Simulation summary

[HSE06@PBE] SnPtS2Se2 [P3m1]: calculated lowest direct band-gap energy E_dir = 1.672 eV
[DFT (LDA)] palladium (Pd): DOS near E_F (about ±0.2 eV) = 2.202 states/eV per atom, mean magnitude of the group velocity on the Fermi surface = 2.909 10⁵ m/s
[HSE06@PBE] LiPt2S3 [R-3m]: calculated energy gap = 1.58 eV
[SevenNet-0 (machine-learned potential)] GaAlNSb [P-6m2]: formation energy per atom = 0.64 eV atom⁻¹